{"compound": "AlB₃N₄", "system": "nanosheet", "method": "rSCAN", "ionization energy [eV]": 5.86}